Within HSE, B on Ga's site next to Fe on Ga's site in wurtzite GaN [P63mc] (charge -1, spin 2, about C1 symmetry, nucleus: Ga with 4 N at 1.92 to 1.96 Å, 3.18 Å from the atom with the most spin) (remark: the isotropic part lacks core polarization) is found to have an isotropic ⁶⁹Ga hyperfine coupling a of 8.35 MHz and an axial ⁶⁹Ga hyperfine coupling b (A∥ = a + 2b) of 0.69 MHz.